Formula; Symmetry; Case; Theory; Remark; Result
NbTe2 (20-1)/KCl (110); -; -; r2SCAN+rVV10; this method failed a lab check: work of separation; work of separation 0.214 J/m²
Pnma Pd3B(010) on P63/mmc MoSe2(0001); -; -; r2SCAN+rVV10; -; "shortest distance across 2.44 Å; interface dipole -0.0330 eV"
PrCd (100)/Au (100); -; -; r2SCAN+rVV10; -; "work of separation 3.10 J/m²; shortest distance across 2.82 Å; contact potential -2.32 eV"
NdCd (110)/trigonal Si3N4 (10-10) Schottky contact; -; -; r2SCAN+rVV10 with HSE06 band edges; "this method failed a lab check: a barrier's change between two metals on one substrate; 4f levels left out"; "electron barrier 4.01 eV; hole barrier 2.14 eV"
Sn (101)/Ra (110); -; -; r2SCAN+rVV10; -; "work of separation 1.53 J/m²; shortest distance across 3.49 Å; contact potential 2.11 eV"
TiW (100) [bcc (100)]/KAlF4 (001); -; -; r2SCAN+rVV10; -; "shortest distance across 3.26 Å; interface dipole 1.17 eV"
Ca4As2O (001) grown on AgInTe2 (001); -; -; r2SCAN+rVV10 with HSE06 band edges; -; "valence offset (film less substrate) 0.0710 eV; conduction offset (film less substrate) 1.13 eV"
AgCuAl2Te4; I-4, tetragonal; (1 1 0) slab; r2SCAN; -; surface energy 0.48 J/m²